Calculated properties

[HSE] AgTi6Nb3O20 (C2, monoclinic): net spin moment = 0.00 μ_B/atom
[r²SCAN] FeCo6Ni (Fm-3m, cubic): net spin moment = 1.83 μ_B/atom
[r2SCAN+rVV10] NbRe5Te8 (P1): net spin moment = 0.00 μ_B/atom
[r2SCAN+rVV10] NaBi2 (P6/mmm): net spin moment = 0.00 μ_B/atom
[r²SCAN] Be2Si8C9 (P-4m2, tetragonal): net spin moment = 0.00 μ_B/atom
[r²SCAN] NaCaN4 (I41/amd, tetragonal): net spin moment = 0.00 μ_B/atom
[r²SCAN] Ti2NbPt3Al2Ge (Imm2) (remark: the magnetic order is undecided): net spin moment = 0.09 μ_B/atom
[r²SCAN] K3Li2Nb5O15 (P4bm): net spin moment = 0.00 μ_B/atom
[r2SCAN+rVV10] GaSbS4 (I-4): net spin moment = 0.00 μ_B/atom
[r²SCAN] Mo2Tc5Ge2 (Cmcm, orthorhombic): net spin moment = 0.00 μ_B/atom
[r2SCAN+D4] lithium iodide (P4/nmm, tetragonal): net spin moment = 0.00 μ_B/atom
[optB86b-vdW] Sn3As2 (R-3m, rhombohedral): net spin moment = 0.00 μ_B/atom
[r²SCAN] Ta3NbN4 (P-6m2, hexagonal): net spin moment = 0.00 μ_B/atom
[r²SCAN] SrPb3 (R-3m, rhombohedral): net spin moment = 0.00 μ_B/atom
[r²SCAN] GaAl(BO3)2 (P2/c, monoclinic): net spin moment = 0.00 μ_B/atom
[r²SCAN] MnFeSi4 (Cmce): net spin moment = 0.00 μ_B/atom
[r²SCAN] CsAsO3 (P-421c, tetragonal): net spin moment = 0.00 μ_B/atom
[r2SCAN+U+rVV10] BeCo2O4 (Pnma, orthorhombic): net spin moment = 0.00 μ_B/atom
[r²SCAN] LuSc3Mo4C8 (P3m1): net spin moment = 0.00 μ_B/atom
[r²SCAN] ScAl16N17 (Cmc21, orthorhombic): net spin moment = 0.00 μ_B/atom
[r²SCAN] HfAlSi (Cmcm, orthorhombic): net spin moment = 0.00 μ_B/atom
[r²SCAN] Hf4SeS3 (P-6m2, hexagonal): net spin moment = 0.00 μ_B/atom
[HSE] Ca2Ga2O5 (Pbca): net spin moment = 0.00 μ_B/atom
[r2SCAN+rVV10] Ge10Se3 (Im-3, cubic): net spin moment = 0.00 μ_B/atom